Calculated properties

| formula | case | functional | remark | Bader atomic charge q(Si) in the electronic ground state [e] | Bader charge of Si with the core hole (hole charge included) [e] | gain in QTAIM electron population of the adsorbate due to the core hole (exaggerates the charge transfer) |
|---|---|---|---|---|---|---|
| bare (100)-oriented copper surface | Si atom (in C3H9Si; bonded to 3 C, and to 2 Cu of the surface) of the adsorbed product of the step SiMe3(NMe2) → SiMe3* + NMe2*, coverage 0.99 per nm² | r2SCAN on r2SCAN+rVV10 geometries | the product may have lower forms | 2.01 | 1.12 | 0.89 |